DFT results

ordered K0.5Na0.5Ta0.5Nb0.5O3 (No. 47) was studied in DFT (PBEsol) (remark: doubtful: the cell and its end members may not have kept one structure), where its E_mix (ref. K2TaNbO6 and Na2TaNbO6, both P4/mmm) equals 0.904 meV atom⁻¹.